First-principles data

We ran RPBE//r²SCAN+rVV10 on the reaction H(surface) + 1/2 Br2(g) → Br(surface) + 1/2 H2(g) on Ge(100)-(2×1), with one H on each dimer atom, after replacing 6.3 H per nm² by Br (1.28 nm² cell) (remark: r2SCAN+rVV10 missed its lab check on metals) and found that its cumulative average reaction energy up to this coverage, starting from zero is -1.04 eV.
We ran RPBE//r²SCAN+rVV10 on the reaction 1/2 I2(g) → I(surface) on I adsorbed on clean Si(111)-2×2 (adatom and rest-atom structure), 1.3 atoms/nm² (1.53 nm² surface cell) (remark: r2SCAN+rVV10 missed its lab check on metals; a rebuilt layer, which a real surface needn't reach) and found that its cumulative average reaction energy up to this coverage, starting from zero is -1.58 eV.